Simulation summary

- barium strontium titanium oxide Ba$_7$SrTi$_8$O$_{24}$ [#107]: DFT (r2SCAN) magnetic moment 0.00 μB/atom
- hafnium telluride Hf$_3$Te$_2$ [#139]: r2SCAN+rVV10 formation energy -0.71 eV/atom
- Ta$_3$Nb$_2$Ru intermetallic [#74], (011) surface: DFT (r2SCAN) work function 3.99 eV
- ScNiBa$_2$PO$_3$ [#129], no spin: DFT (r2SCAN) volume 17.2 Å³/atom
- TiFeNi$_{14}$ intermetallic [#123], (101) surface: DFT (r2SCAN) surface energy 2.18 J/m2
- BaSi4O9 [P321]: hybrid DFT (HSE06) calculated band gap 6.45 eV
- Mn$_4$PbSr$_7$Sb$_4$O$_{24}$ [#82]: DFT (r2SCAN) shear modulus 75 GPa, Young's modulus 192 GPa
- YRhGe [Pnma], (201) surface: DFT (r2SCAN) surface energy 1.47 J/m2